DFT-HSE06 predicts that Sn3MgPbSe2Te3 (#38) ((001) in-plane biaxial strain of -0.5%) has a calculated Eg (direct) of 0.547 eV.
DFT-HSE06 predicts that TaLa3S7 (#63) ((001) in-plane biaxial strain of +3%) has a calculated Eg (direct) of 1.943 eV, a strain energy per atom of 16.95 meV per atom and a mean biaxial stress (tension positive) of 3.673 GPa.
DD-PBE0 gives Nb4NaK3O12 (#229) a calculated Eg (direct) of 2.848 eV.
HSE06+D3(BJ) predicts that C34H24Se2 (C2/c) has a calculated Eg (direct) of 1.256 eV.
DFT-r2SCAN gives Al3In4P5As2 (#160) (under 2 GPa) a calculated Eg (direct) of 1.533 eV.
GW (G0W0 from PBE) gives AuAgBaSiTe3Se (#1) a calculated Eg (direct) of 0.955 eV.
evGW0@PBEsol gives Ga7AlTeSe7 (P3m1) (at 4 GPa) a calculated Eg (direct) of 1.829 eV.
evGW0@r²SCAN gives orthorhombic AgCNS (+1% [001] uniaxial strain) a calculated Eg (direct) of 4.029 eV.
HSEsol predicts that K2SnBr6 (potassium hexabromostannate) (#87) has a calculated Eg (direct) of 2.787 eV and a median of the optical transition energies of 8.999 eV.
BEEF-vdW predicts that GaS2 (P-1) has a calculated Eg (direct) of 0.995 eV.
DFT-HSE06 predicts that HfRb4Se4 (#121) ((001) in-plane biaxial strain of +1.5%) has a calculated Eg (direct) of 3.042 eV, a strain energy per atom of 1.573 meV per atom and a mean biaxial stress (tension positive) of 0.338 GPa.
DD-RSH-CAM predicts that Zn4Mg4S7Se (#156) (+3% (10-10) biaxial strain, out-of-plane dimension fixed) has a calculated Eg (direct) of 3.377 eV.
LDA+U gives LiNbO3-type MnTiO3 (under 2.5 GPa) a calculated Eg (direct) of 2.150 eV.
DFT-HSE06 gives MoMg3N4 (#31) ((010) in-plane biaxial strain of +1.5%) a calculated Eg (direct) of 4.425 eV, a strain energy per atom of 3.485 meV per atom and a mean biaxial stress (tension positive) of 3.039 GPa.
DFT-HSE06 predicts that Cs2ScI5 (P4/mmm) (+1.5% uniaxial strain along [001], other dimensions held) has a calculated Eg (direct) of 3.146 eV, a strain energy per atom of 0.979 meV per atom and an applied uniaxial stress (σ > 0 for tension) of 0.411 GPa.
DFT-PBEsol predicts that Bi2CuKO2Se2 (#115) has a calculated Eg (direct) of 0.671 eV.
r²SCANh gives C26H12F6P2S4 (#2) a calculated Eg (direct) of 1.733 eV.
DFT-HSE06 predicts that layered perovskite strontium orthotitanate has a calculated Eg (direct) of 3.744 eV and a directionally averaged hole effective mass (harmonic mean) of 1.446 m_0.
HSE12s predicts that HfPtS3Te (P3m1) (+4.5% uniaxial strain along [0001]) has a calculated Eg (direct) of 1.644 eV and a median of the optical transition energies of 3.719 eV.
DFT-HSE06 predicts that Ga2Sr3As4 (#15) ((100) in-plane biaxial strain of -0.8%) has a calculated Eg (direct) of 1.486 eV, a strain energy per atom of 1.267 meV per atom and a mean biaxial stress (tension positive) of -0.823 GPa.
DFT-PBEsol predicts that Ba2Hg4Si3GeO14 (Pm) has a calculated Eg (direct) of 1.097 eV.
DFT (LDA) predicts that C7Br9N (#43) has a calculated Eg (direct) of 2.708 eV.
DFT-HSE06 predicts that ScNa2AsSe2S2 (#10) has a calculated Eg (direct) of 2.227 eV and a directionally averaged hole effective mass (harmonic mean) of 0.390 m_0.
rev-vdW-DF2 predicts that WMo3Se8 (P-6m2) (-3% biaxial strain in the (0001) plane) has a calculated Eg (direct) of 1.515 eV.